First-principles data

Formula & Space group & Case & Theory & Result \\
\hline
Au6 Sn1 Sr2 & Fm-3m & - & MS1 & average DOS within approximately ±0.2 eV of the Fermi level 0.345 states/eV per atom \\
CdO & Fm-3m & +2% biaxial strain in the (001) plane, other dimensions held & DFT-PBEsol & average DOS within approximately ±0.2 eV of the Fermi level 0.228 states/eV per atom; average Fermi velocity 2.226 10⁵ m/s; strain energy 9.618 meV atom⁻¹; average in-plane normal stress (+ tensile, − compressive) 5.612 GPa \\